DFT results

Compound  Symmetry  System  observed  Functional  Remark  Result
In₂AlAs₃  P3m1  neutral V(As) center (site 1 of 6), supercell of 48 atoms  -  DFT (PBE)  doubtful: the moment doesn't fit the electron count, so bands are partly filled on this k-mesh  cell spin magnetic moment 0.778 μ_B; largest single-site spin moment (m_max) 0.050 μ_B
alpha-CdSO₄  -  (100) surface, 13.0 Å thick film  -  HSE06@PBE  -  ionization potential 9.0 eV
In₂Te₅  I4/m  -  -  DFT (PBEsol)  -  θD from the mean sound velocity 160.1 K
SiP  C2/m  sheet, 3 layers  -  rVV10  -  cleavage energy 0.4 J/m²
GaSb  I-4m2  (100) surface, 13.6 Å thick film  -  LDA (VWN)  doubtful: it includes the strain energy of another functional's geometry  surface formation energy 0.5 J/m²
GeBiSbTe₄  R3m  isolated sheet, thickness 1 layer  -  DFT (LDA)  -  E_form -0.1 eV/atom
BiSbSe3  R3m  sheet, 1 layer  -  r2SCAN+D3(BJ)  doubtful  ionization potential 5.8 eV
SnSeS  Imma  (110) surface, 8.0 Å thick film  -  DFT (PBEsol)  -  surface formation energy 0.3 J/m²
H2MnO2  -  sheet  -  DFT (PBEsol)  -  ionization potential 1.7 eV
CdZnSe₂  P-4m2  -  -  DFT (PBEsol)  -  length of lattice vector a 4.127 angstrom; cell parameter along the c axis 5.924 angstrom
Ba₃ZrTi₂O₉  Cmm2  F(O) center (next to 2 Ti), 1-in-18 replacement  -  SevenNet-l3i5 (machine-learned potential)  -  substitution energy -0.7 eV
KSn₂Cl₅  Fmmm  neutral V(Cl) center (1-fold site), 32-atom cell, μi = μi(pure element)  -  DFT (PBE)  -  formation energy 2.7 eV
CdI2-type FeBr₂  -  -  ordered moment 4.2 μB (for Fe, 4.2 K)  r2SCAN+rVV10  -  D(E) averaged from about 0.2 eV below to about 0.2 eV above EF 0.812 states/eV per atom; mean Fermi velocity ⟨vF⟩ 1.591 10⁵ m/s; spin polarisation in the vicinity of the Fermi level -100 %; largest single-site spin moment (m_max) 3.577 μ_B
marcasite-type FeSe₂  Pnnm  (010) surface, 14.5 Å thick film  -  DFT (PBEsol)  doubtful  electron affinity χ 4.8 eV
K₂RbCl₃  I4/mmm  (110) surface, 12.7 Å thick film  -  HSE06@PBE  -  electron affinity χ 1.0 eV
Fe₄Ni  I4/m  -  -  r2SCAN+rVV10  -  D(E) averaged from about 0.2 eV below to about 0.2 eV above EF 0.622 states/eV per atom; spin polarisation in the vicinity of the Fermi level -56.68 %; largest single-site spin moment (m_max) 2.877 μ_B